α-cristobalite SiO<sub>2</sub>(101) with OSi(CH3)3 and OH surface densities of 2.4 and 2.4 nm⁻², respectively, band of the bend of OH bonded to Si (mixed with the rock of CH3 bonded to Si; 2 modes per cell) at the reacting site before the step O-H* + HfCl4 → O-HfCl3* + HCl, computational cell 1.6 nm² in area / r²SCAN+rVV10 (remark: not checked against measurements; one of several forms of this termination) / surface-normal component of the infrared intensity per cell: 210 km/mol
adsorbate-free (-111) face of monoclinic-phase HfO<sub>2</sub>, band of the antisymmetric Hf-O stretch of O bonded to four Hf (one mode per cell) at the reacting site after the step HfCl3* → HfCl2* + Cl* (earlier: HfCl4 dissociates at its bond to Cl), computational cell 1.3 nm² in area / r²SCAN+rVV10 (remark: not checked against measurements; the product may have lower forms; less sure, as it couples to atoms that were held) / surface-normal component of the infrared intensity per cell: 21 km/mol
Si(110) surface with all other sites capped by H, band of the Si-H stretch of SiH bonded to Ge and two Si (one mode per cell) at the reacting site after the step SiH3CH3(g) → SiH2CH3* + H* (at two bonded surface atoms (bare Ge and bare Ge)), computational cell 1.3 nm² in area / rev-vdW-DF2 (remark: not checked against measurements; the product may have lower forms) / surface-normal component of the infrared intensity per cell: 7.7 km/mol